BaCu2Te2 (space group I4/mmm) by PBEsol (remark: doubtful: the cell is unstable against strain in DFT) -> second-order elastic constant C11 98.56 GPa, second-order elastic constant C12 20.80 GPa, second-order elastic constant C13 39.61 GPa, second-order elastic constant C33 80.10 GPa, second-order elastic constant C44 -33.41 GPa
Ga5N3As2 (space group R3m), -2% biaxial strain parallel to (10-10) by PBEsol0 -> strain-induced change in total energy 8.937 meV atom⁻¹, avg. in-plane stress (+ = tension) -4.782 GPa